## nickel silicide (Ni3Si) (space group Pm-3m), oxygen trapped by the nickel vacancy, O coordination: 1 Si + 2 Ni, vacancy E_f included, O ref.: H2O with H2 evolved, Ni ref.: pure element
RPBE on rescaled r²SCAN geometries results
remark: not checked against measurements
solution energy (without zero-point energy): 3.70 eV
solution energy (with zero-point energy from r2SCAN): 3.49 eV

## TiC (space group Fm-3m), Ru on Ti's site
optB86b-vdW on r²SCAN geometries results
remark: not checked against measurements
solution energy (against bulk Ru and bulk Ti): 3.22 eV

## an extra Cu atom in amorphous SiOCN with 11% H, charge -1, Fermi level at mid-gap, mean over cells' lowest sites
r²SCAN+rVV10 on r²SCAN geometries results
remark: not checked against measurements; the glass is a bond-switching model
solution energy (against bulk Cu): 2.19 eV
solution energy (against a free Cu atom): -1.95 eV

## an extra Pt atom in amorphous Ta2N, relaxed from the largest voids, mean over sites
PBEsol on r²SCAN geometries results
remark: not checked against measurements; a learned potential made the glass
solution energy (against bulk Pt): -1.07 eV

## non-crystalline AlN, one Kr atom, energetically preferred site in one glass model, centered 0.85 Å from the nearest atom of the unperturbed network, closest approach Kr–Al at 2.40 Å
rev-vdW-DF2 on r²SCAN+rVV10 geometries results
remark: not checked against measurements; a learned potential made the glass; bonds of the glass change
solution energy (from the free gas, negative if bound): 4.30 eV

## added B atom in a-Ti37Al27C36, largest-void insertion with ionic relaxation, mean of the per-site values
r²SCAN results
remark: not checked against measurements; a learned potential made the glass; the glass settled further at some sites
solution energy (against bulk B): 0.02 eV

## titanium boride (TiB2) (space group P6/mmm), Co_{B}
RPBE on r²SCAN geometries results
remark: not checked against measurements; may not be converged with the cell's size
solution energy (against bulk Co and bulk B): 3.68 eV

## TiSi2 (space group Fddd), Ga on Si's site, rich limits set by the pure elements or spontaneous vacancies, ignoring other compounds
PBEsol on r²SCAN geometries results
remark: not checked against measurements
solution energy (Ti-rich, Ga from bulk Ga): -0.36 eV
solution energy (Si-rich, Ga from bulk Ga): 0.65 eV